{"formula": "(001)-oriented tetragonal SrTiO3 with a clean TiO2-terminated surface", "case": "etch step *OH + *OH → *O + H2O(g) (H2O forming from OH and a neighbouring OH; once the site has reacted with 2 HBr), 1.21 nm² surface cell", "xc": "HSE06-D3(BJ)//r2SCAN+rVV10", "remark": "not checked against measurements; other bonds change too; the initial surface may have a lower form", "ΔE of reaction to fully separated products, at the best site located [eV]": 1.47}
{"formula": "amorphous In-Ga-Zn oxide (In:Ga:Zn = 1:3:6)", "case": "O atom (bonded to 1 Ga and 2 Zn; 2.69 Å from the defect) at an O vacancy holding one H (charge -1; as H on metal; the missing O was bonded to 2 Ga and 2 Zn; nearest metals Ga at 1.3 Å, Zn at 1.8 Å, Zn at 2.0 Å, Zn at 3.1 Å and Ga at 3.6 Å)", "xc": "DFT-r2SCAN", "remark": "not checked against measurements; a learned potential made the glass; metals trap two of the electrons, and in HSE06 such forms are almost never as stable as charge +1; includes a lasting rearrangement of the glass; without the cell's charged background, about 0.2 eV higher per unit of positive charge; with the core hole its sign may differ", "initial-state O 1s core-level binding energy shift relative to the O average in the defect-free film [eV]": -0.47, "initial-state ΔBE(O 1s) vs. the same atom without the defect [eV]": 0.01}
{"formula": "H_i in amorphous InGaZnO4 with a low mass density of 4.75 g/cm³", "case": "sample #8 (168 atoms), Fermi level at the CBM, relative to ½H2", "xc": "DFT-r2SCAN", "remark": "a learned potential made the glass; the activation energy is too high, to judge by measurements", "formation plus migration energy for long-range diffusion, from the lowest-energy site, charge state +1 [eV]": 0.32}
{"formula": "rearranged form of bare C54-TiSi2(001), after adsorbing 15.3 Cl per nm²", "case": "1.57 nm² surface cell", "xc": "r2SCAN+rVV10", "remark": "a rebuilt layer, which a real surface needn't reach", "no. of broken back bonds (whole cell)": 40}
{"formula": "the reaction CH3CHC* → CH2CHC* + H* on Al-terminated Al3Ti(110)", "xc": "harmonic transition-state theory on optB88-vdW//rev-vdW-DF2", "remark": "the same calculation in rev-vdW-DF2 missed its lab check on barriers", "base-10 logarithm of the forward reaction rate constant in s⁻¹ at 200 °C": 1.1, "base-10 logarithm of the forward reaction rate constant in s⁻¹ at 300 °C": 3.2, "base-10 logarithm of the forward reaction rate constant in s⁻¹ at 400 °C": 4.8, "log10 of the reverse rate coefficient in s⁻¹ per surface site at 300 °C, for unit coverages of the reacting species": 5.4}
{"formula": "amorphous indium-gallium oxide (3:1 In:Ga)", "case": "O atom (of those within 4 Å) whose 1s level changes most at an O vacancy holding one H (charge -1; with two electrons trapped on metals)", "xc": "LAK ΔSCF on r2SCAN geometries", "remark": "not checked against measurements; a learned potential made the glass; without the cell's charged background, about 0.2 eV higher per unit of positive charge; most sites may ionize in a larger cell; some sites include a lasting rearrangement of the glass; most sites are probably less stable than at charge +1", "mean O 1s core-level binding-energy shift over 9 sites (relative to the O mean in the defect-free film) [eV]": -0.29, "lowest of 9 site-resolved oxygen 1s binding-energy shifts, with the oxygen mean in the defect-free film taken as zero [eV]": -0.90, "O 1s binding energy minus its mean over O atoms in the defect-free film, highest of 9 sites [eV]": 0.51, "relative O 1s binding energy (O mean in the defect-free film set to zero), mean across the 4 sites with 2 In + 1 Ga coordination [eV]": -0.09, "mean shift in O 1s core-electron binding energy (ΔCEBE) across the 4 sites whose first coordination shell is 3 In, measured from the O average in the defect-free film [eV]": -0.57}
{"formula": "bare (010) face of beta-Ga2O3", "case": "Hf atom (in Cl3Hf; bonded to 3 Cl, and to 2 O of the surface) of the adsorbed product of the step HfCl4 → HfCl3* + Cl*, surface coverage 0.73 nm⁻²", "xc": "HSE06 ΔSCF on r2SCAN+rVV10 geometries", "remark": "not checked against measurements; the surface is metastable, as it has a lower form; the product may have lower forms; less sure for a transition metal in a compound", "Hf 4f7/2 core-level shift with respect to Hf bound to 4 Cl atoms in gaseous HfCl4 [eV]": -1.26}
{"formula": "ligand detachment step from IrO(hfac)* to IrO* + hfac* at the Ir(111) surface", "case": "hfac: hexafluoroacetylacetonate", "xc": "harmonic transition-state theory on RPBE//rev-vdW-DF2", "base-10 logarithm of the forward reaction rate constant in s⁻¹ at 200 °C": 13.0, "base-10 logarithm of the forward reaction rate constant in s⁻¹ at 300 °C": 13.1, "base-10 logarithm of the forward reaction rate constant in s⁻¹ at 400 °C": 13.1, "log10 of the reverse rate coefficient in s⁻¹ per surface site at 300 °C, for unit coverages of the reacting species": 4.2}
{"formula": "Y- and Ta-codoped o-HfO2 (Pca2₁), Y at 6.25% and Ta at 6.25% of the cation sublattice", "case": "no applied stress, one SQS realization with cell contents Hf28Y2Ta2O64", "xc": "r2SCAN+rVV10", "effective coordination number around Y": 6.8, "average first-shell bond length of Y [Å]": 2.256, "effective coordination number around Hf": 6.8, "average first-shell bond length of Hf [Å]": 2.132, "effective coordination number around Ta": 6.6, "average first-shell bond length of Ta [Å]": 2.045}
{"formula": "SiH2(NHtBu)2 adsorbed on 4H-SiC(0001), with one OH on each top Si atom", "case": "undissociated, 0.56 molecules/nm²", "xc": "ωB97M-V//r2SCAN+rVV10", "remark": "not checked against measurements; an idealized termination", "adsorbate binding energy Eb (more negative = stronger binding) [eV]": -0.77}
{"formula": "bare TiN(100)", "case": "reaction benzotriazole → C6H5N3* (with its ring open), 1.16 nm² cell", "xc": "RPBE//r2SCAN+rVV10", "remark": "r2SCAN+rVV10 missed its lab check on barriers", "energy barrier with respect to the adsorbed state [eV]": 0.29, "energy of the transition state with respect to the separated reactants [eV]": 0.51}
{"formula": "gas-phase reaction Ga(OiPr) → Ga(OH) + propene", "xc": "ωB97M-V//PBE0-D3(BJ)", "remark": "not checked against measurements", "ΔH‡ (298 K), one step [kJ/mol]": 262.2, "Δ‡G (one step, 298 K, 1 bar) [kJ/mol]": 260, "Δ‡G (one step, 500 K, 1 bar) [kJ/mol]": 259, "Δ‡G (one step, 700 K, 1 bar) [kJ/mol]": 257}
{"formula": "H-transfer step from adsorbed CH2CH2OH to the Ru(0001) surface, CH2CH2OH* → CH2CHOH* + H*", "xc": "harmonic transition-state theory on r2SCAN+rVV10//rev-vdW-DF2", "remark": "the same calculation in rev-vdW-DF2 missed its lab check on barriers", "base-10 logarithm of the forward reaction rate constant in s⁻¹ at 200 °C": 9.8, "base-10 logarithm of the forward reaction rate constant in s⁻¹ at 300 °C": 10.3, "base-10 logarithm of the forward reaction rate constant in s⁻¹ at 400 °C": 10.7, "log10 of the reverse rate coefficient in s⁻¹ per surface site at 300 °C, for unit coverages of the reacting species": 5.3}
{"formula": "CCH2CHC/Rh(211)", "xc": "RPBE//rev-vdW-DF2", "remark": "the same calculation in rev-vdW-DF2 missed its lab check", "ΔE_form (ref. CH4(g) and H2(g)) [eV]": 5.05}
{"formula": "wurtzite AlN with Si on 4.17% of the cation sites and C on 4.17% of the anion sites", "case": "no applied stress, one SQS realization with cell contents Al46Si2C2N46, uniformly poled (one domain)", "xc": "DFT (LDA)", "remark": "not checked against measurements", "piezoelectric stress constant e33 [C/m²]": 1.66, "piezoelectric stress constant e31 [C/m²]": -0.66, "piezoelectric stress constant e15 [C/m²]": -0.35, "e31,f [C/m²]": -1.16}
{"formula": "gas-phase ion-pair dissociation e⁻ + MoFCl5 → MoCl5⁺ + F⁻ + e⁻", "xc": "PBE0-D3(BJ)//ωB97X-D3(BJ)", "remark": "not checked against measurements", "0 K thermochemical limit for the reaction [eV]": 8.66}
{"formula": "AlN glass", "case": "reaction Al-N + H2O → Al-OH + H-N of one molecule with one Al-N bond, for one 2.04 Å bond chosen for a low-energy transition state, attacked Al bonded to 4 N, leaving N bonded to 4 Al at 87°, 114° and 116° to that bond", "xc": "r2SCAN+rVV10", "remark": "barely checked against measurements; a learned potential made the glass; probably about 0.2 eV too low, to judge by coupled cluster on molecules; the search is unsure in glasses with a metal", "transition-state energy relative to the gas-phase molecule and pristine glass [eV]": 0.18, "ΔE‡ relative to the molecule's lowest minimum beside the bond [eV]": 0.14}
{"formula": "conversion of [MoO2(C2HO4)2(H2O)2] to [MoO2(C2H2O4)(C2O4)(OH)]⁻ in water by H⁺ dissociation coupled with H2O elimination", "case": "ligand, in any protonation state: oxalate", "xc": "ωB97M-V/SMD//B3LYP-D4 with no outer waters and a literature proton hydration energy", "remark": "this method missed its lab check; the method's mean absolute error on like measurements is 4.1 log units", "pKa (25 °C)": -10.6, "standard Gibbs free energy of reaction at 25 °C [kJ/mol]": -60.7}
{"formula": "gas-phase reaction Ru(hfac)2(CO)2 → Ru(hfac)(CO)2 + hfac", "case": "hfac: hexafluoroacetylacetonate", "xc": "a collision-limit estimate on PBE0-D3(BJ) with Lindemann falloff", "remark": "not checked against measurements", "log10 of the upper-bound rate coefficient in s⁻¹ (300 °C, 100 Pa N2 buffer gas)": -7.1}
{"formula": "interstitial O in amorphous In-Ga-Zn-O with an In:Ga:Zn atomic ratio of 1:4:1", "case": "site whose q = 0 optimized structure is a peroxide, cation distances 1.90 Å (Ga) and 2.00 Å (Zn) for one O, 2.00 and 2.18 Å (both Ga) for the other", "xc": "DFT-r2SCAN", "remark": "a learned potential made the glass; not checked against measurements, and a related check on crystals missed; the RPA puts such levels lower in energy; one site in one model", "(0/2-) transition level below the conduction band [eV]": 1.48}
{"formula": "gaseous LaI2⁺", "case": "singlet, cation of: lanthanum diiodide", "xc": "ωB97X-D3(BJ)", "harmonic normal-mode frequency no. 1 of 3 counted from the lowest [cm⁻¹]": 46, "harmonic normal-mode frequency no. 2 of 3 counted from the lowest [cm⁻¹]": 236, "harmonic normal-mode frequency no. 3 of 3 counted from the lowest [cm⁻¹]": 254}
{"formula": "SiO2 glass", "case": "one NO molecule, saddle point at a single cell's diffusion bottleneck, in an Si7O7 ring, centered 2.22 Å from the closest atom of the guest-free glass, closest contact d(N–O) = 2.51 Å", "xc": "r2SCAN+rVV10", "remark": "a learned potential made the glass; the search can miss sites where the gas takes an electron or reacts", "net Bader charge on the molecule [e]": -0.02, "spin population on the molecule normalised to that of the free molecule": 0.96, "molecular bond length [Å]": 1.164, "maximum atomic displacement of the glass [Å]": 0.27, "strain energy stored in the glass [eV]": 0.24}
{"formula": "nickel disilicide", "case": "type A step (close-packed edge, {100}-type riser) between (111) terraces, CaF2 structure, unreconstructed (113) vicinal slab, stoichiometric single-height steps separated by 5.5 Å terraces ending in an intact Si-Ni-Si sandwich, energetically preferred edge in PBEsol midway between the Si-rich and Ni-rich limits, most undercoordinated atom Si with 5 neighbors, for the nickel atom having 5 neighbors in a 2.80 Å radius", "xc": "DFT-PBEsol", "displacement Δz from the ideal bulk site along the outward normal of the vicinal surface [Å]": -0.14, "average bond length change relative to bulk [%]": -2.1, "centroid of the occupied d-projected DOS with respect to EF [eV]": -2.45}
{"formula": "baddeleyite-type hafnia", "case": "interstitial Au atom, spin state with total moment 1 μB for defect charge 0 and 0 μB for defect charge -1", "xc": "DFT-HSE06", "remark": "one charge is never the lowest (negative U); such values missed their lab check", "lattice relaxation energy in charge state 0, starting from the relaxed structure of charge state -1 [eV]": 1.62, "lattice relaxation energy in charge state -1, starting from the relaxed structure of charge state 0 [eV]": 1.19}